crystal  case  theory  remark  average bond length for the stretching mode [Å]  interatomic force constant along the bond axis, from the Cartesian Hessian [eV/Å²]  H···O hydrogen bond distance [Å]
α-cristobalite SiO2(101) with 4.9 single silanols per nm²  band of the O-H stretch of hydrogen-bonded OH bonded to Si (the lower in wavenumber of 2 such; one mode per cell) at the reacting site after the step Si-O-H* + HfCl4 → Si-O-HfCl3* + HCl (earlier: SiCl4 binds at O-H and loses Cl as HCl, then H2O replaces the grafted group's Cl with OH, releasing HCl (three times)), 1.6 nm² cell  r2SCAN+rVV10  the product may have lower forms  0.983  39.3  1.71